Q: What does DFT-PBEsol give for tetragonal ZnBa2O2ClBr (I4mm, No. 107)?
A: The Debye characteristic temperature from elastic data is 252.2 K.

Task: estimate the DFT-PBEsol result for cubic PdIrYLa (F-43m, No. 216).
Answer: Debye characteristic temperature from elastic data 204.3 K

Q: What does DFT-PBEsol give for monoclinic Ca4Se2BrCl3 (Cm, No. 8)?
A: The Debye characteristic temperature from elastic data is 187.5 K and the harmonic average of the effective mass of holes over crystal directions is 0.775 m_0.

Task: estimate the PET-MAD-S 1.6 (machine-learned potential) result for Pt2CuAl (Cmmm).
Answer: Debye characteristic temperature from elastic data 333.7 K

Task: estimate the DFT-PBEsol result for tetragonal KCsSe (P4_2/mmc, No. 131).
Answer: Debye characteristic temperature from elastic data 119.4 K

Q: What does DFT-HSE06 give for rhombohedral NbNaS3 (R-3, No. 148)?
A: The Debye characteristic temperature from elastic data is 262.9 K.

Task: estimate the MACE-MPA-0 (machine-learned potential) result for NiAgCu3Al2 (Cm).
Answer: Debye characteristic temperature from elastic data 326.2 K

Q: What does PET-MAD-S 1.6+D3(BJ) (machine-learned potential) give for orthorhombic B2NP (Pmn2_1, No. 31)?
A: The Debye characteristic temperature from elastic data is 1250 K.

Q: What does PET-OMAD-S+D3(BJ) (machine-learned potential) give for ZnInGaS3Te (P1)?
A: The Debye characteristic temperature from elastic data is 254.3 K.

Q: What does DFT-PBEsol give for monoclinic K2H2S (C2/c, No. 15)?
A: The Debye characteristic temperature from elastic data is 268.0 K.

Q: What does PET-OMAD-S (machine-learned potential) give for orthorhombic W3RuO8 (Immm, No. 71)?
A: The Debye characteristic temperature from elastic data is 486.3 K.

Task: estimate the DFT-PBEsol result for rhombohedral Zn2HgMg2Te5 (R3m, No. 160).
Answer: Debye characteristic temperature from elastic data 178.1 K

Task: estimate the DFT-PBEsol result for rhombohedral Ag2PdBa (R-3m, No. 166).
Answer: Debye characteristic temperature from elastic data 174.9 K

Task: estimate the DFT-PBEsol result for rhombohedral In3BAsSb3 (R3m, No. 160).
Answer: Debye characteristic temperature from elastic data 219.5 K

Task: estimate the DFT-PBEsol result for Ca2NbO3 (C2/m).
Answer: Debye characteristic temperature from elastic data 586.7 K

Task: estimate the DFT-r2SCAN result for cotunnite-type PbBr2 (Pnma) (at 4 GPa).
Answer: Debye characteristic temperature from elastic data 155.1 K

Task: estimate the DFT (LDA) result for rhombohedral GaGeSb (R-3m, No. 166).
Answer: Debye characteristic temperature from elastic data 272.6 K

Task: estimate the DFT-HSE06 result for Y2RuPtZn (Imm2).
Answer: Debye characteristic temperature from elastic data 253.7 K

Task: estimate the DFT-PBEsol result for calcium carbide-II.
Answer: Debye characteristic temperature from elastic data 376.1 K

Task: estimate the PET-OMat-S (machine-learned potential) result for SnPb3S3Se (Pmmm).
Answer: Debye characteristic temperature from elastic data 208.1 K

Q: What does PET-MAD-S 1.6 (machine-learned potential) give for β-Sn3N4 (P63/m)?
A: The Debye characteristic temperature from elastic data is 315.7 K.

Task: estimate the DFT-PBEsol result for orthorhombic AlGa2CuIr2Ti3 (Amm2, No. 38).
Answer: Debye characteristic temperature from elastic data 421.3 K

Q: What does DFT-HSE06 give for rhombohedral SnSc2PbO6 (R3, No. 146)?
A: The Debye characteristic temperature from elastic data is 444.5 K.

Q: What does HISS give for tetragonal AlInCu2S4 (I-42m, No. 121)?
A: The Debye characteristic temperature from elastic data is 349.9 K.

Q: What does DFT-PBEsol give for orthorhombic MgCaSrPAs (Cmc2_1, No. 36)?
A: The Debye characteristic temperature from elastic data is 335.2 K.

Q: What does DFT-PBEsol give for tetragonal InAuCu2 (P4/mmm, No. 123)?
A: The Debye characteristic temperature from elastic data is 234.0 K.

Q: What does DFT-PBEsol give for rhombohedral SnPt2Zr2Si (R3m, No. 160)?
A: The Debye characteristic temperature from elastic data is 320.1 K.

Q: What does DFT-PBEsol give for In3Ga2AlSb6 (C222)?
A: The Debye characteristic temperature from elastic data is 222.3 K.

Q: What does DFT-PBEsol give for tetragonal Rb3CsS2 (P-4m2, No. 115)?
A: The Debye characteristic temperature from elastic data is 147.7 K.

Q: What does DFT-PBEsol give for triclinic CsPOBrCl3 (P1, No. 1)?
A: The Debye characteristic temperature from elastic data is 107.5 K.

Task: estimate the DFT-PBEsol result for NbAuAl (I4mm).
Answer: Debye characteristic temperature from elastic data 318.1 K

Task: estimate the PET-OMAD-S (machine-learned potential) result for triclinic TaP2 (tantalum diphosphide) (P-1, No. 2).
Answer: Debye characteristic temperature from elastic data 452.6 K